Calculated properties

PET-OMat-S (machine-learned potential) gives CrMnFeNi5 (#71) a bulk modulus of 178 GPa. PET-MAD-S 1.6 (machine-learned potential) predicts that CdSnS2 (P63mc) has a bulk modulus of 33 GPa. MACE-MPA-0 (machine-learned potential) gives MnCoFe2Pt4Pd2Ni2 (#6) a bulk modulus of 186 GPa. PBEsol gives SrPtTe (#63) a bulk modulus of 68 GPa. PBEsol predicts that ordered Ta0.5Nb0.5V5 (#12) has a bulk modulus of 194 GPa. PET-OMat-S (machine-learned potential) gives MgRuGa2 (#14) a bulk modulus of 93 GPa. PBEsol gives PbCdSn2Se3S (#8) a bulk modulus of 57 GPa. SevenNet-l3i5 (machine-learned potential) predicts that Ti3MoCo2Si3 (#38) has a bulk modulus of 182 GPa. PET-OMat-S (machine-learned potential) gives BaSrCa2Cu2N2 (Amm2) a bulk modulus of 42 GPa. PBEsol predicts that ordered TaW0.5Mo2.5N4 (#156) has a bulk modulus of 378 GPa. PBEsol gives Ru2RhCo3 (#156) a bulk modulus of 271 GPa. MACE-MPA-0 (machine-learned potential) gives Mg4Ag3Sn (#166) a bulk modulus of 50 GPa. PBEsol gives LaCu2InGe (#129) a bulk modulus of 96 GPa. SevenNet-l3i5 (machine-learned potential) predicts that Hf3Ti4N7 (R-3m) has a bulk modulus of 268 GPa. PET-OMat-S (machine-learned potential) gives Ta2W3CrN6 (#12) a bulk modulus of 357 GPa. PBEsol gives Sn2Si5C (#8) a bulk modulus of 89 GPa. SevenNet-l3i5 (machine-learned potential) gives SrBi2TiO6 (R3) a bulk modulus of 72 GPa. SevenNet-0 (machine-learned potential) predicts that ordered Sn0.5Ge0.5Se0.125S0.125Te0.75 (#2) has a bulk modulus of 42 GPa. PBEsol gives BeZnSe2 (#26) a bulk modulus of 72 GPa. Stillinger-Weber (force field) gives ordered CdS0.2Te0.2Se0.6 (#6) a bulk modulus of 52 GPa. PBEsol gives Y4ZnC2Bi (P-6m2) a bulk modulus of 76 GPa. Stillinger-Weber (force field) gives HgZn2Se2Te (P3m1) a bulk modulus of 62 GPa. PBEsol predicts that Ti2NbCo (P4/mmm) has a bulk modulus of 165 GPa. PET-OMat-S (machine-learned potential) predicts that Ca5Zn4Ga (#123) has a bulk modulus of 32 GPa. HSE06 predicts that YLuNi2In4 (#38) has a bulk modulus of 88 GPa. r2SCAN gives K3RbAuBr2Cl (Pm) a bulk modulus of 15 GPa. PBEsol gives Nb5Al (#65) a bulk modulus of 172 GPa. PET-MAD-S 1.6+D3(BJ) (machine-learned potential) gives ordered Sn0.8Ge0.2S0.8Se1.2 (#8) a bulk modulus of 38 GPa. PET-OMat-S (machine-learned potential) gives ordered MgS0.6Te0.4 (#71) a bulk modulus of 58 GPa. r2SCAN predicts that HHgOF (#31) has a bulk modulus of 81 GPa. SevenNet-0 (machine-learned potential) predicts that Ta2CoSi2 (#12) has a bulk modulus of 213 GPa. rVV10 predicts that ordered WS0.5Te1.5 (#164) has a bulk modulus of 44 GPa.